According to PBE, an isolated sheet of ordered HfSe1.5S0.5 (+0.8% uniaxial strain along the shortest lattice vector) has an electron affinity χ of 5.00 eV.